ordered Ta0.5Nb0.5Te3 [Amm2] | r2SCAN+rVV10 | exfoliation energy 28.9 meV/Å²
SbAsO4 [P21/m] | r2SCAN+rVV10 | exfoliation energy 29.4 meV/Å²